Crystal & Case & Method & Shortest bond distance around Gd at the energetically preferred domain-wall site [Å] & Gd Bader charge at the energetically favored wall site [e] & Minimum Gd bond length in the lower-energy domain [Å] & q$_{Bader}$(Gd) in the preferred domain [e] \\
\hline
substitutional Gd_Zr defect at the (100) 180° domain wall of Pca2_1 ZrO$_{2}$ & tetragonal mode in phase across the wall, in-register polar layers, -1 charge state, defect position (0, 0, 0) in nonpolar parent cell units, one defect every 51 Å² of wall & r2SCAN+rVV10 & 2.19 & 2.21 & 2.17 & 2.20 \\